Within r²SCAN, Co2NiGe [#123] is found to have a DOS at the Fermi level of 0.34 per eV per atom.
Within r²SCAN, TiMnGa2 [#123] is found to have a 4p orbital population per Ga atom (occupied states) of 2.5 and an occupied Ga 4p band centre relative to EF of -3.57 eV.
Fe2OBr3 [#12] was studied in r2SCAN+U+rVV10, where its b-axis hole effective mass equals 13 mₑ and its effective mass of holes at 9° to the c-axis equals 50 mₑ.
Within r²SCAN, Mg5Pd [#123] is found to have an unscreened plasma energy of the conduction electrons of 6.66 eV, a minimum unscreened ħω_p over polarizations of 6.56 eV, a lowest plasmon energy ħω_pl of 10.51 eV, a plasmonic quality factor −ε1/ε2 at 633 nm of 2.2, a total solar absorptance of an opaque surface of 16 % and a fraction of daylight transmitted by a 10-nm-thick film of 25 %.
Within r2SCAN+U, Sr2TiMoO6 [#12] is found to have a Vzz(Sr) of -3.54 ×10²¹ V/m², an EFG asymmetry (Sr) of 0.42, an absolute value of the nuclear quadrupole coupling constant of strontium of 26.1 MHz, a highest Sr NQR frequency of 4.29 MHz, a Vzz(Ti) of -2.10 ×10²¹ V/m² and an EFG asymmetry (Ti) of 0.18.
Within r2SCAN+rVV10 shifted to the HSE06 gap, C14H18Cl3NO2S [#4] is found to have a static refractive index n(0) of 1.70, an electronic contribution to the dielectric constant of 2.88, an index of refraction n for 589 nm light of 1.72, a double refraction at long wavelengths of 0.079, a Δn(589 nm) of 0.086 and an Abbe value of 38.
Ba3Bi2TeO9 [#165] was studied in r²SCAN, where its mn* parallel to the (001) plane equals 0.43 mₑ and its c-axis electron effective mass equals 1.7 mₑ.
AuSc4N3 [#194] was studied in r²SCAN, where its dip position in the reflection spectrum equals 470 nm and its reflectivity at the bottom of the spectral dip equals 17 %.
Within r2SCAN+rVV10, BaIn2Sb2 [#194] is found to have a V/N of 35.3 Å^3/atom.
Within r2SCAN+U+rVV10, NaPuVBr6 [P-31c] is found to have a μ0M of 0.34 T.
Tl2PbHfTe4 [#15] was studied in r2SCAN+rVV10, where its V/N equals 33.2 Å^3/atom.
CaBiAlO4 [Cmcm] was studied in r²SCAN, where its calculated lowest direct bandgap equals 2.86 eV and its calculated band-gap energy (incl. SOC) equals 1.79 eV.
Within r²SCAN, Ti6Ni5Ga [#2] is found to have an elastic modulus c45 of -5.5 GPa, an elastic modulus c46 of 8.5 GPa and an elastic modulus c56 of -0.2 GPa.
Rh6ZnP4 [#187] was studied in r²SCAN, where its Rh 4d partial density of states at the Fermi level per eV per Rh atom equals 0.46, its Zn 3d partial density of states at the Fermi level per eV per Zn atom equals 0.006 and its P 3p partial density of states at the Fermi level per eV per P atom equals 0.21.
CuMnS2 [#51] was studied in r²SCAN, where its absolute value of the nuclear quadrupole coupling constant of manganese equals 20.6 MHz and its highest Mn NQR frequency equals 6.10 MHz.
Ba2CaAl2Sb4 [#12] was studied in r2SCAN+rVV10, where its mean Bader basin volume V_Bader of Ba equals 30.0 Å³, its mean Bader basin volume V_Bader of Ca equals 14.8 Å³, its mean Bader basin volume V_Bader of Al equals 11.2 Å³ and its mean Bader basin volume V_Bader of Sb equals 48.0 Å³.